DFT results

When Al (aluminum) in I4/mmm, no. 139 is calculated with M11-L (remark: doubtful), the DOS near EF (about ±0.4 eV) is 0.364 states/eV per atom.

When the (010) surface of NbCrTe5 in P21/m, no. 11 (9.3 Å thick film) is calculated with DFT-PBEsol, the surface energy σ is 0.8 J m-2.

When the (010) surface of In2AlSb3 in Cm (5.8 Å film) is calculated with DFT-PBEsol, the computed Eg is 0.0 eV.

When the (100) surface of Zr2PdAl2 in P4/mbm, no. 127 (19.4 Å thick film) is calculated with hybrid DFT (HSE06) (remark: doubtful: it includes the strain energy of another functional's geometry), the surface energy σ is 2.0 J m-2.

We ran PET-OMat-S+D3(BJ) (machine-learned potential) on InSbS in C2/m, no. 12 and found that its B0 is 21 GPa.

We ran DFT-PBEsol on the (110) surface of NbMo2 in I4/mmm, no. 139 (9.0 Å thick film) (remark: doubtful) and found that its DOS near EF (about ±0.2 eV) is 0.832 states/eV per atom.

We ran TM on the (11-20) surface of ordered Rb2Se0.5Te0.5 in R-3m, no. 166 (8.7 Å thick film) (remark: doubtful: it includes the strain energy of another functional's geometry) and found that its surface energy σ is 0.2 J m-2.

When a neutral Si vacancy (next to 2 Co, 4 Ni and 3 Pt) in CoPt4Ni3Si4 in Pm (24-atom cell) is calculated with OFR2, the DOS near EF (about ±0.4 eV) is 0.614 states/eV per atom.

We ran MS0 on AlGa4Sb3Se3 in Pmm2, no. 25 (remark: doubtful: it includes the strain energy of another functional's geometry) and found that its formation energy per atom is -0.3 eV/atom.

When the (11-20) surface of UCu2P2 in P-3m1, no. 164 (5.8 Å thick film) is calculated with DFT (r2SCAN) (remark: doubtful: the cell isn't fully relaxed), the net magnetization is 0.4 μB per atom.

We ran rVV10 on TaWV2S8 in P-6m2, no. 187 and found that its DOS near EF (about ±0.4 eV) is 0.391 states/eV per atom, its electron spin polarization in an energy window around EF is -25.46 % and its highest spin moment of any atom is 0.824 Bohr magnetons.

When Ca4Bi4O8IBr3 in Cm, no. 8 is calculated with hybrid DFT (HSE06), the computed Eg is 4.2 eV.

We ran DFT (r2SCAN) on Pb substituting for Pt in fluorite-type PtSn2 in Fm-3m (1 in 8) (remark: doubtful) and found that its energy of substitution is 3.5 eV.

We ran DFT (r2SCAN) on the (001) surface of Zn2ZrGe2 in Cmcm, no. 63 (3.8 Å thick film) and found that its average distance from each atom to its closest neighbor is 2.496 angstrom, its slab thickness between the outermost nuclei is 2.763 angstrom and its smallest interatomic separation is 2.441 angstrom.

We ran MACE-MPA-0 (machine-learned potential) on a neutral Ba-on-Ca antisite in BaCa2Br6 in P-31m, no. 162 (27 atoms per supercell, pure elements as reference) and found that its E_f is -0.1 eV.

We ran DFT-PBEsol on the (001) surface of TlO4Br in Pnma, no. 62 (3.8 Å thick film) and found that its surface energy σ is 0.1 J m-2.

When Sc4Hf4BiAs3 in I4mm, no. 107 is calculated with PET-OMAD-S (machine-learned potential), the B0 is 97 GPa.

When a Sb atom occupying a Ni lattice site in NiCl2 (nickel chloride) in P63mc, no. 186 (1/18 substitution) is calculated with hybrid DFT (HSE06), the computed largest eigenvalue gap in the neighborhood of the Fermi level is 3.090 eV, the net spin magnetisation per cell is 33 Bohr magnetons and the highest spin moment of any atom is 1.674 Bohr magnetons. As measured, undoped NiCl2 (R-3m) has a band gap of 4.7 eV.

When the (110) surface of HfTi4N5 in I4/mmm (6.4 Å film) is calculated with DFT-PBEsol, the surface energy σ is 1.5 J m-2.

When a Li atom occupying a Mg lattice site in Mg2Rh in I4/mcm, no. 140 (1/16 substitution) is calculated with DFT (r2SCAN), the energy of substitution is 0.7 eV.

When a Te atom occupying a Sb lattice site in ordered InP0.75Sb0.25 in Amm2, no. 38 (1/4 substitution) is calculated with SCAN+rVV10 (remark: doubtful: it includes the strain energy of another functional's geometry), the energy of substitution is 0.2 eV.

We ran DFT-PBEsol on the (001) surface of PbSeO4 (lead selenate) in P21/c, no. 14 (3.5 Å thick film) and found that its ionization energy is 7.3 eV.

We ran DFT (r2SCAN) on the (001) surface of IrAg2Zn8 in Immm (5.7 Å film) and found that its surface energy σ is 1.0 J m-2.

When Bi substituting for Te in Hf3S3Se2Te in P3m1 (1 in 4) is calculated with DFT (r2SCAN) (remark: doubtful: it includes the strain energy of another functional's geometry), the energy of substitution is 1.6 eV.

When CaMg3Zn8 in Cm, no. 8 is calculated with DFT (LDA), the DOS near EF (about ±0.4 eV) is 0.304 states/eV per atom.

We ran DFT (r2SCAN) on La2Pd6In in P-3m1, no. 164 and found that its atomic volume is 20 Å³ per atom.

When a two-dimensional crystal of Ca2FeO3Br in P4/nmm, no. 129 (1 layer thick) is calculated with r²SCAN+D3(BJ) (remark: not the ground state), the DOS near EF (about ±0.2 eV) is 0.085 states/eV per atom, the electron spin polarization in an energy window around EF is -25.23 % and the highest spin moment of any atom is 3.752 Bohr magnetons.

When a neutral Bi vacancy in CsNa2Bi in R-3m (32-atom cell) is calculated with DFT-PBEsol (remark: doubtful), the net spin magnetisation per cell is 0.426 Bohr magnetons and the highest spin moment of any atom is 0.011 Bohr magnetons.

When the (001) surface of Ta8Pt in Fmmm, no. 69 (13.6 Å thick film) is calculated with DFT-PBEsol, the surface energy σ is 3.0 J m-2.

We ran DFT (r2SCAN) on the (110) surface of TiNi2Sn in Fm-3m (4.3 Å film) and found that its surface energy σ is 1.5 J m-2.

We ran DFT (r2SCAN) on a two-dimensional crystal of Ge8SeS3Te4 (remark: doubtful: it includes the strain energy of another functional's geometry) and found that its alloy formation energy referenced to the corresponding Ge2SeTe and Ge2STe sheets is -0.577 meV per atom.

We ran DFT (r2SCAN) on a Fe atom occupying a Ni lattice site in CaNi2Zn3 in P6/mmm, no. 191 (1/12 substitution) and found that its lattice parameter a is 8.922 angstrom, its cell parameter along the c axis is 4.042 angstrom, its avg. dopant–NN distance (6 neighbors) is 2.495 angstrom and its per-atom volume change ΔV/V0 is 0.584 %.